Calculated properties

When the (1-10) face of triclinic CaAs$_{2}$P (P-1) is calculated with r2SCAN+rVV10, the work function is 4.84 eV.
When the (21-30) face of hexagonal ZrMn$_{2}$ (P6$_{3}$/mmc) is calculated with r2SCAN, the work function is 3.79 eV.
We ran r2SCAN on the (101) face of tetragonal MgPt$_{2}$Si$_{2}$ (P4/nmm) and found that its work function is 4.11 eV.
We ran r2SCAN on the (11-24) surface of δ-AuSn (P63/mmc) and found that its work function is 4.67 eV.
We ran r2SCAN on the (001) face of tetragonal Li$_{2}$NiGe$_{2}$ (P4/mbm) (without spin polarization) and found that its work function is 2.34 eV.
We ran r2SCAN on the (11-22) surface of Ti6O (P-31c) and found that its work function is 3.93 eV.
We ran r2SCAN on the (100) face of tetragonal ReNi (P4/mmm) (without spin polarization) and found that its work function is 4.82 eV.
We ran r2SCAN on the (001) surface of CaIr2Ge2 (I4/mmm) and found that its work function is 2.27 eV.